Calculated properties

Formula	Symmetry	Theory	Result
FrCoAmSe3	Cmcm	r2SCAN+rVV10	average atomic basin volume of francium from Bader analysis 42.1 Å3; average atomic basin volume of cobalt from Bader analysis 14.3 Å3; average atomic basin volume of americium from Bader analysis 20.4 Å3; average atomic basin volume of selenium from Bader analysis 35.6 Å3
C7H6ClN5	P21/c	r2SCAN+rVV10	average atomic basin volume of carbon from Bader analysis 10.1 Å3; average atomic basin volume of hydrogen from Bader analysis 5.2 Å3; average atomic basin volume of nitrogen from Bader analysis 13.9 Å3; average atomic basin volume of chlorine from Bader analysis 29.8 Å3
Zr₅TiGa₃	P6₃/mcm, No. 193	r2SCAN	average atomic basin volume of zirconium from Bader analysis 17.6 Å3; average atomic basin volume of titanium from Bader analysis 15.8 Å3; average atomic basin volume of gallium from Bader analysis 24.0 Å3
Rb₂Pa₂PuTe₆	C2/m, No. 12	r2SCAN+rVV10	average atomic basin volume of rubidium from Bader analysis 30.7 Å3; average atomic basin volume of protactinium from Bader analysis 23.9 Å3; average atomic basin volume of plutonium from Bader analysis 24.4 Å3; average atomic basin volume of tellurium from Bader analysis 50.3 Å3